Simulation summary

the short-circuited Ir/o-Hf0.5Zr0.5O2/Ir heterostructure (polar Pca2_1 phase, all layers (111)-oriented) (6 cation planes thick, ordered alloy, fcc Ir strained to fit the film, abrupt single-domain model, polarization counted from cubic fluorite, polarized from bottom to top, with one O vacancy just under cation plane 6 from the bottom (by its place in the cubic fluorite), on a site that is threefold in the bulk, one per 45 Å², neutral cell) was studied in PBEsol on r²SCAN+rVV10 geometries (remark: not checked against measurements; the vacancy moved to another sort of site, and these values are for that one), where its uncorrected vacancy formation energy referenced to O2 at 0 K equals 3.14 eV.
SiH(GeH3)2–GeH3 + H3O⁺(aq) (Si–Ge acid hydrolysis, SiGe cluster model) (3 additional explicit water molecules, 1 M etchant, direct pathway without adduct formation) was studied in ωB97M-V/C-PCM//B3LYP-D4 (remark: this method missed its lab check; the change with temperature is unreliable; probably too high, as the hydronium must stay beside the bond; ωB97M-V's barriers for Ge and SiGe are far above those from measured etch rates), where its log₁₀(k_TST/s⁻¹) per bond (80 °C, [etchant] = 1 M) equals -17.4 and its log₁₀(k_TST/s⁻¹) per bond (160 °C, [etchant] = 1 M) equals -13.6.
an O-vacancy defect near the HfO2(100) (orthorhombic)/SiO2 (amorphous) interface (1.8 Å into the orthorhombic HfO2 from interface 2, total charge +1, reaction: H in the O vacancy → the vacancy + H on a nearby anion) was studied in HISS (remark: one path at one site in one model; not checked against measurements), where its activation energy of the forward reaction equals 2.59 eV, its activation energy of the reverse reaction equals 1.12 eV and its reaction energy ΔEr (EFS − EIS) equals 1.47 eV.
Within DD-PBE0 on r²SCAN geometries, an extra Ni atom in amorphous Nb2O5 (mean over cells' lowest sites) (remark: not checked against measurements; a learned potential made the glass; charge or spin leaves the guest in some cells) is found to have a (+1/+2) thermodynamic transition level above the valence band edge of 3.73 eV.
TiN(111) with a full layer of F in place of the next N layer, with adsorbed NH2 (adsorbed without dissociation, 1.08/nm²) was studied in rev-vdW-DF2 (remark: not checked against measurements; an idealized termination; a bond of the surface opens), where its energy of adsorption, negative when adsorption is favorable equals -1.90 eV.
the aqueous conversion of [Pb(H2PO4)2(H2O)3] (roughly square pyramidal, singlet, ligand bound by 2 phosphoryl O, protonated at phosphoryl O ×4) to [Pb(H2PO4)2(H2O)2] (seesaw, singlet, ligand bound by 2 phosphoryl O, protonated at phosphoryl O ×4) (balanced by liquid water; ligand, in any protonation state: phosphate) was studied in PBE0-D3(BJ)/SMD//B3LYP-D4 with no outer waters (remark: not checked against measurements), where its change in standard Gibbs free energy at 25 °C equals -13.2 kJ mol⁻¹.
the W dopant at a symmetric tilt grain boundary in bcc Mo (Σ17, boundary plane (530), rotation axis [001]) (solute in place of Mo, solute density per area 1.15 nm⁻²) was studied in LAK + Landauer transport (remark: the same calculation in r2SCAN missed its lab check on pure metals' clean boundaries; the solute hardly binds there; the solute's site lies off the boundary plane; may not be converged), where its solute-induced increase in specific grain boundary resistance equals 0.009 fΩ m², its resistance-area product equals 0.946 fΩ m², its ⟨R⟩, average electron reflection probability equals 52.2 % and its ballistic Landauer conductance per unit area equals 0.5517 ×10¹⁵ S/m².
A surface Ni atom (bonded to 4 Si, and to Cl of the adsorbate; 0.2 Å above the adsorbate-free surface's top heavy atom) beside intact adsorbed GaCl3 on clean NiSi(010) (Pnma setting, b the shortest axis) (at a coverage of 0.89/nm²) was studied in r²SCAN on r²SCAN+rVV10 geometries (remark: the thin slab distorts; the surface is metastable, as it has a lower form; partly dissociated, with a bond stretched by over 18%; at best metastable, as a reacted form is lower), where its ground-state q_Bader(Ni) equals -0.31 e and its final-state partial charge on Ni from Bader analysis, including the charge of the core hole equals 0.04 e.
Within r²SCAN, an O vacancy holding one H in amorphous Sn-Zn oxide (Sn:Zn = 2:1) (charge 0, with H bonded to Zn at 1.59 Å, Zn at 1.75 Å, and 2.52 Å from the nearest O) (remark: a learned potential made the glass) is found to have a Bader charge of the hydrogen atom of -0.41 e.
Within HISS, magnesium-site niobium (NbMg) in MgO (Fm-3m) (net spin moment: 0 μB for charge +3, 1 μB for charge +2) (remark: the carrier changes its orbital on the way; from an extrapolated curve; such barriers missed their lab check, and real ones can be far lower) is found to have a classical barrier to electron trapping by the defect in charge state +3, from configuration-coordinate curves of 2.32 eV.
Within r²SCAN, Be+Si co-substituted rocksalt GaN (cation-site fractions: 12.5% Be, 12.5% Si) (unstressed, disorder represented by a single Ga36Be6Si6N48 quasirandom cell) (remark: the same calculation in r2SCAN+rVV10 missed its lab check) is found to have a relative energy with respect to the wurtzite phase of 921.0 meV per formula unit.
Within transition-state theory with Eckart tunneling on PW6B95-D3(BJ)//ωB97X-D3(BJ), the gas-phase ligand-exchange reaction MoH(O)2Br + SiH4 → MoH2(O)2 + SiH3Br (remark: not checked against measurements) is found to have a decadic logarithm of the reaction rate constant in cm³ per molecule per second at 100 °C in the high-pressure limit of -24.9, a decadic logarithm of the reaction rate constant in cm³ per molecule per second at 200 °C in the high-pressure limit of -22.4, a decadic logarithm of the reaction rate constant in cm³ per molecule per second at 300 °C in the high-pressure limit of -20.8 and a decadic logarithm of the reaction rate constant in cm³ per molecule per second at 400 °C in the high-pressure limit of -19.7.
the reaction 6 HfN(s) + N2H4(g) → 2 Hf3N4(s) + 2 H2(g) was studied in rev-vdW-DF2 (remark: not checked against measurements), where its reaction energy (electronic) equals -2.04 eV, its free energy of reaction, ΔGr, at 200 °C and a partial pressure of 1 bar for each gas equals -2.77 eV, its free energy of reaction, ΔGr, at 300 °C and a partial pressure of 1 bar for each gas equals -2.83 eV and its free energy of reaction, ΔGr, at 400 °C and a partial pressure of 1 bar for each gas equals -2.89 eV.
A C atom (in C6H16HfN2O; bonded to 3 H and N; one of 2 alike) of the adsorbed product of the step O-Hf(NEtMe)3* + O → O-HfO(NEtMe)2* + NEtMe (earlier: Hf(NEtMe)4 binds at O-H and loses NEtMe as HNEtMe) on α-cristobalite SiO2(101) with 4.9 single silanols per nm² (coverage 0.61 per nm²) was studied in HSE06 ΔSCF on r²SCAN+rVV10 geometries (remark: its lab check passed, but had no case like this; the product may have lower forms), where its C 1s core-level binding energy (CLBE, from the surface's pre-adsorption vacuum level, aligned to one measured peak) equals 291.25 eV.
Within DD-RSH-CAM, molybdenum-site scandium (ScMo) in 2H-MoSe2 (P63/mmc) is found to have a nearest-neighbour Sc–Se distance, charge state 0 of 2.60 Å, an off-centre displacement of the Sc atom at charge 0 of 0.01 Å, a nearest-neighbour Sc–Se distance, charge state -1 of 2.59 Å, an off-centre displacement of the Sc atom at charge -1 of 0.01 Å, a nearest-neighbour Sc–Se distance, charge state -2 of 2.60 Å and an off-centre displacement of the Sc atom at charge -2 of 0.03 Å.
Within r²SCAN-D4/SMD//B3LYP-D4, the solution-phase reaction H2O2 + Ge(OH)(SiH3)3 → H2O + Ge(OOH)(SiH3)3 (solvent: water) (1 M undissociated species in pure water, implicit solvent only) (remark: checked against only a few measurements) is found to have a Gibbs free energy change for the reaction at 25 °C of 1.1 kJ mol⁻¹.